DFT results

At the rev-vdW-DF2 level, B1 KH shows a net moment of 0.0 μB/atom.
At the r²SCAN level, LaB2C6 in P6/mmm shows a net moment of 0.0 μB/atom.
According to r2SCAN+rVV10, TlZnMoO4(OH) in C2/m has a net moment of 0.0 μB/atom.
According to r2SCAN+rVV10, Pb2Os(CN)6 in P-3 has a net moment of 0.0 μB/atom.
At the r2SCAN+rVV10 level, MgIn2Se4 in R-3m shows a net moment of 0.0 μB/atom.
At the r²SCAN level, AuPb2 in Fm-3m shows a net moment of 0.0 μB/atom.
According to HSE06, CuBeGaTe3 in C2221 has a net moment of 0.0 μB/atom.
At the optB86b-vdW level, LiInO2 in I41/amd shows a net moment of 0.0 μB/atom.
According to GGA-PBEsol, LiBaIrH6 in P3m1 has a net moment of 0.0 μB/atom.
At the GGA-PBEsol level, KMg2Cd2As3 in R-3m shows a net moment of 0.0 μB/atom.
At the r²SCAN level, LaCu3SbS2 in Ama2 shows a net moment of 0.0 μB/atom.
At the r2SCAN+rVV10 level, Mo4O11Br2 in C2 shows a net moment of 0.0 μB/atom.